Calculated properties

r2SCAN meta-GGA run on cubic Y2O3 in Ia-3, Ti on Y's site, in its lowest form at each charge (remark: the supercell may bias an open shell's anisotropy; not checked against measurements) finished: P_min (q = 0), lowest principal value of the elastic dipole tensor Pij (P > 0 for expansion) = -10.2 eV, middle principal value of the elastic dipole tensor Pij at q = 0 (positive = expands the crystal) = -10.2 eV, largest principal value of the elastic dipole tensor in charge state 0 (positive for lattice expansion) = -9.6 eV
r2SCAN+rVV10 run on unsupported 10-cation-layer slab model of the (112̄0) surface of α-Ga₂O₃ (corundum, R3̄c), clean slab, indexed to a 5.0 × 5.0 × 13.4 Å bulk cell (remark: not checked against measurements) finished: surface energy (mean of both faces) = 1.91 J/m², energy referenced to β-phase (C2/m) bulk = 229.1 meV per cation, energy of the bulk phase the film was cut from, relative to β (C2/m) = -1.3 meV per cation, magnitude of the vacuum potential step across the slab = 0.00 eV
r2SCAN+rVV10 run on zero-bias MIM junction of FE Hf₀.₅Zr₀.₅O₂(111) (Pca2_1) with Ru(0001) on both sides, 6 cation planes thick, ordered alloy, hcp Ru strained to fit the film, abrupt single-domain model, polarization counted from cubic fluorite, with V in place of all the outermost cations and 1/2 O added for each outermost cation at its top interface, polarized toward the top interface (remark: the same calculation in HSE06 missed its lab check; sensitive to spin; the film became distorted at an interface) finished: electron SBH at the interface on the tail side of the polarization vector = 1.90 eV, electron SBH at the interface on the head side of the polarization vector = 2.63 eV, φBp at the interface where P points from the electrode into the film = 2.67 eV, hole barrier Φh at the interface with positive bound polarization charge = 1.94 eV
rev-vdW-DF2 run on bare monoclinic HfO2(001), ordered monolayer of the carboxylic acid C12H24O3 (R-COOH → RCOO* + H*, R = 11-hydroxyundecyl, H* on a surface anion), 3.79 molecules per nm², 1 per cell (remark: not checked against measurements; the surface may rebuild to a lower form; includes a rearrangement of the surface) finished: grafting energy per molecule from the vapour onto the ungrafted surface (favourable when negative) = -3.32 eV, monolayer formation energy per unit area from the uncoated surface and the gas (negative if favourable) = -12.6 eV/nm²
r2SCAN molecular dynamics run on pristine silver (100) surface, recoil ejection of Ag from the surface, 3.781 eV of kinetic energy imparted along the outward normal to the outermost Ag, bound to the surface by 8 Ag–Ag bonds, 1.33 nm² supercell at 0 K, one MD run finished: normal kinetic energy of the Ag atom at 22.18 fs = 3.44 eV, normal kinetic energy of the Ag atom at 40.82 fs = 2.98 eV, normal kinetic energy of the Ag atom at 65.33 fs = 2.36 eV, normal kinetic energy of the Ag atom at 93.27 fs = 1.74 eV, normal kinetic energy of the Ag atom at 120.41 fs = 1.27 eV, normal kinetic energy of the Ag atom at 156.38 fs = 0.83 eV
rev-vdW-DF2 run on parallel bilayer of H-WTe2 on PtS2 sliding from AbC AbA to AbC BcB stacking, sites labeled bottom to top, uppercase for anions and lowercase for cations, strained to the same lattice parameter (remark: not checked against measurements) finished: lattice const. = 3.539 Å, change in the potential step ΔV = V(vacuum above) − V(vacuum below) = -56.1 mV, reversible 2D polarisation P⊥ (half the absolute change in perpendicular dipole moment per unit area) = 0.248 pC/m
a mean-field microkinetic model on optB88-vdW//rev-vdW-DF2 (worse than guessing on published processes) run on thermal ALD of TiSi on Si-terminated TiSi(210) (axes b < c < a) from TiI4, then SiH3CH3, doses: 10 Pa for 2 s then 100 Pa for 10 s, with 5 s purges (remark: this model missed its lab check; saturation is unsure, as dense layers rebuild the surface; no growth of TiSi, with solid C favoured; that may be false, as this functional puts deposition too far uphill) finished: net Si growth per cycle at 100 °C = 0.00 atoms/nm², net Ti growth per cycle at 100 °C = 0.00 atoms/nm², net Si growth per cycle at 200 °C = 0.00 atoms/nm², net Ti growth per cycle at 200 °C = 0.00 atoms/nm², net Si growth per cycle at 300 °C = 0.00 atoms/nm², net Ti growth per cycle at 300 °C = 0.00 atoms/nm²
HSE06 on r2SCAN+rVV10 geometries run on parallel bilayer GaS with AbbA BccB stacking, anion sites in capitals, lowest plane first, at a biaxial strain of -4% (remark: not checked against measurements) finished: difference in mean electrostatic potential at the atomic sites (upper layer minus lower) = -9.9 mV